First-principles data

Calculations on the (110) BaCuBi surface in I4_1md (film thickness 10.0 Å) with HSE06 (remark: doubtful: it includes the strain energy of another functional's geometry) yield an E_surf of 0.5 J/m^2.
Calculations on the (110) GdHg surface in Pm-3m (film thickness 13.1 Å) with r2SCAN yield an E_surf of 0.9 J/m^2.
With rev-vdW-DF2, we obtain for the (100) HfZr2N surface in Cmc2_1 (film thickness 8.0 Å) (remark: doubtful: it includes the strain energy of another functional's geometry) an E_surf of 2.3 J/m^2.
Calculations on the (10-10) WCoGe surface in P-62m (film thickness 20.7 Å) with MACE-MPA-0 (machine-learned potential) yield an E_surf of 2.3 J/m^2.